Simulation summary

Crystal & System & Functional & Remark & Thermochemical threshold at 0 K [eV] \\
\hline
appearance of Cl⁺ from gaseous AlCl₂(AsH₃) under electron impact (co-products: AlCl(AsH₃) + 2 e⁻) & - & B2GP-PLYP-D3(BJ)//ωB97X-D3(BJ) & not checked against measurements & 16.20 \\
gas-phase ion-pair formation e⁻ + Ir(MeCp)(chd) → Ir(chd)⁺ + MeCp⁻ + e⁻ & chd: 1,3-cyclohexadiene & B2GP-PLYP-D3(BJ)//ωB97X-D3(BJ) & not checked against measurements & 10.04 \\
the gas-phase dissociative electron attachment e⁻ + SnH2Br → SnH2⁻ + Br & - & r²SCAN-D4//ωB97X-D3(BJ) & not checked against measurements & 1.21 \\
ion-pair production in the gas phase (e + WCl$_{4}$(OH) → WCl$_{3}$(OH)⁺ + Cl⁻ + e) & - & ωB97M-V//ωB97X-D3(BJ) & not checked against measurements & 7.28 \\
the gas-phase dissociative electron attachment e⁻ + SnMe3Br → SnMe2Br + CH3⁻ & - & PBE0-D3(BJ)//ωB97X-D3(BJ) & not checked against measurements & 2.90 \\
the gas-phase dissociative ionization e⁻ + C5Me5H → C10H15 (SMILES [CH2]C1=C(C)C(C)C(C)=C1C) + H⁺ + 2 e⁻ & parent molecule: pentamethylcyclopentadiene & r²SCAN-D4//ωB97X-D3(BJ) & - & 16.95 \\
gas-phase dissociative electron attachment e⁻ + SiCl2(NEt2) → SiCl2⁻ + NEt2 & - & B2GP-PLYP-D3(BJ)//ωB97X-D3(BJ) & not checked against measurements & 1.17 \\
ion-pair production in the gas phase (e + HfCl$_{3}$Br → HfCl$_{2}$Br⁺ + Cl⁻ + e) & - & r²SCAN-D4//ωB97X-D3(BJ) & not checked against measurements & 9.38 \\
gas-phase EI fragmentation SiHClI + e⁻ → [SiHCl]⁺ + I + 2e⁻ & - & ωB97M-V//ωB97X-D3(BJ) & not checked against measurements & 10.84 \\
the gas-phase dissociative ionization e⁻ + GaCl2(AsH3) → GaCl2 + AsH3⁺ + 2 e⁻ & - & CCSD(T)//ωB97X-D3(BJ) & not checked against measurements & 10.02 \\
the gas-phase dissociative electron attachment e⁻ + TaCpCl4 → TaCpCl3 + Cl⁻ & - & ωB97M-V//ωB97X-D3(BJ) & not checked against measurements & -0.32 \\
ion-pair production in the gas phase (e + HNO$_{3}$ → HONO⁺ + O⁻ + e) & parent molecule: nitric acid & B2GP-PLYP-D3(BJ)//ωB97X-D3(BJ) & not checked against measurements & 12.51 \\